{"formula": "Ge(110), with one H on each top Ge atom", "case": "etch step (*Ge)(*GeH)2Ge(OCH3) + HCl(g) → (*Ge)(*GeH)GeCl(OCH3) + *GeH2 (HCl breaking the Ge-Ge chain bond), 1.36 nm² cell", "xc": "transition-state theory on rev-vdW-DF2//r2SCAN+rVV10", "remark": "r2SCAN+rVV10 missed its lab check on barriers", "log base 10 of the number of barrier crossings per second per open site from the gas at 25 °C and 1 Torr": -19.6, "log base 10 of the number of barrier crossings per second per open site from the gas at 250 °C and 1 Torr": -9.9, "log base 10 of the number of barrier crossings per second per open site from the gas at 600 °C and 1 Torr": -4.6, "log10 of the rate constant in s⁻¹ for passage from the adsorbed state through the TS at 25 °C": -15.1, "log10 of the rate constant in s⁻¹ for passage from the adsorbed state through the TS at 250 °C": -3.1, "log10 of the rate constant in s⁻¹ for passage from the adsorbed state through the TS at 600 °C": 3.3}
{"formula": "clean Rh(111) single-crystal surface", "case": "ordered monolayer of the thiol C6H5F9S (R-SH → RS* + ½ H2, R = 1H,1H,2H,2H-perfluorohexyl), areal density 2.3 nm⁻², 1-molecule supercell", "xc": "BEEF-vdW on rev-vdW-DF2 geometries", "remark": "this kind of calculation missed its lab check; such changes were mostly too negative", "WF shift vs. uncoated substrate [eV]": 0.06}
{"formula": "Fe adatom on single-layer 1T-ZrS₂", "xc": "DFT-PBEsol", "remark": "the same calculation in r2SCAN+rVV10 missed its lab check on barriers", "lowest-barrier direction's hop activation energy [eV]": 1.468}
{"formula": "HF₂⁻-mediated Si–O bond scission in the SiO₂ model cluster SiF₃-OSi(OH)₃ in water", "case": "associative path, 1 extra explicit water, 1 M etchant", "xc": "ωB97M-V/SMD//B3LYP-D4", "remark": "this method missed its lab check; the change with temperature is unreliable; with so few waters the barrier may be far off", "activation free energy at 80 °C (largest rise from the reactants or any earlier minimum) [kJ mol⁻¹]": 33.7, "log10 of the Eyring rate constant per bond (s⁻¹) at 80 °C and 1 M etchant": 7.9}
{"formula": "TaF₅ on the TiN(111) surface passivated by a complete layer of NH where the next N layer would be", "case": "associative (non-dissociative) adsorption at 1.08 nm⁻²", "xc": "r2SCAN+rVV10", "remark": "not checked against measurements; an idealized termination; counts from the monomer, though the vapour can be largely dimers", "E_slab+ads − E_slab − E_ads,free [eV]": -1.39}
{"formula": "wurtzite zinc monoxide", "sg": "P6₃mc", "case": "F-vacancy pair (FO–VZn), spin state with total moment 2 μB for defect charge +1 and 1 μB for defect charge 0", "xc": "DD-r2SCAN", "E(+1/0) - E_VBM [eV]": 0.89, "E_CBM - E(+1/0) [eV]": 2.46}
{"formula": "vapor-phase GeH₂ insertion into a bond of TaCl₅ producing Ta(GeH₂Cl)Cl₄", "xc": "ωB97X-D3(BJ)", "remark": "the bond is only partly broken in the product", "d(Ta–Cl) of the broken bond in the product [Å]": 2.65, "product Mayer bond order for the broken tantalum–chlorine bond": 0.45, "new Ta–Ge bond length in the product [Å]": 2.61, "MBO(Ta–Ge) for the new bond in the product": 0.84, "new Ge–Cl bond length in the product [Å]": 2.26, "MBO(Ge–Cl) for the new bond in the product": 0.74}
{"formula": "hydroxylated (101) face of α-cristobalite SiO₂ with 4.9 OH nm⁻² present as single silanols", "case": "gain peak (mostly the O-H stretch of OH bonded to Hf and Si) in the infrared difference spectrum (after less before, reacting groups only, field normal to the surface, 20 cm-1 line width) of the step Hf-O-H* + SiMe3(NMe2) → Hf-O-SiMe3* + HNMe2 (earlier: HfCl4 binds at O-H and loses Cl as HCl, then H2O replaces the grafted group's Cl with OH, releasing HCl (three times)), 1.6 nm² supercell", "xc": "r2SCAN+rVV10", "remark": "not checked against measurements; the product may have lower forms", "height-matched single-line IR intensity gained per simulation cell [km/mol]": 9.7}
{"formula": "beta-Ga2O3", "sg": "C2/m", "case": "Be on Ga's site next to interstitial H, charge +1, spin 1/2, on the Ga site with 4 O at a mean 1.84 Å, about C1 symmetry, nucleus: Ga with 6 O at 1.91 to 2.11 Å, 2.11 Å from the atom with the most spin", "xc": "PBEsol on HSE06 geometries", "remark": "the isotropic part lacks core polarization", "Fermi contact term for ⁶⁹Ga [MHz]": -34.9, "axial hyperfine coupling constant b of ⁶⁹Ga (with A∥ = a + 2b) [MHz]": -0.49}
{"formula": "O atom in an interstitial position near the boundary between monoclinic HfO₂(001) and amorphous SiO₂", "case": "0.3 Å into the monoclinic HfO2 from interface 2, bonded to 2 O at charge +2, bonded to 2 Hf + 1 Si at charge -2", "xc": "HISS", "remark": "one site in one model; shallow levels aren't counted; the defect moves or rebonds away from this site; its depth differs with its charge", "lowest-formation-energy charge state at the VBM of monoclinic HfO₂ [e]": 2, "thermodynamically stable charge q with EF at EC of monoclinic HfO₂ [e]": -2}
{"formula": "Si(110) surface with each topmost Si atom bonded to one H atom", "case": "etch step (*Si)Si(OH)3 + HF(g) → *SiH + SiF(OH)3(g) (HF breaking the last Si-Si back bond; once the site has reacted with 2 H2O), 1.25 nm² supercell", "xc": "RPBE//r2SCAN+rVV10", "remark": "r2SCAN+rVV10 missed its lab check on barriers; may include the relief of strain in an etched pit", "energy barrier for the back reaction from the adsorbed product complex [eV]": 4.80}
{"formula": "amorphous oxide of In and Ga in the atomic ratio 3:1", "case": "O atom (bonded to 3 In and 1 Ga; 2.93 Å from the defect) at interstitial H (charge -1; as a hydroxyl; nearest metals In at 2.4 Å, In at 2.6 Å, In at 2.8 Å, In at 2.8 Å and In at 3.5 Å)", "xc": "HSE06 on r2SCAN geometries", "remark": "such values missed their lab check; a learned potential made the glass; it may ionize in a larger cell; metals trap two of the electrons, and in HSE06 such forms are almost never as stable as charge +1; includes a lasting rearrangement of the glass; the sign means little, as η is near 1", "C_Q(¹⁷O) [MHz]": -3.20}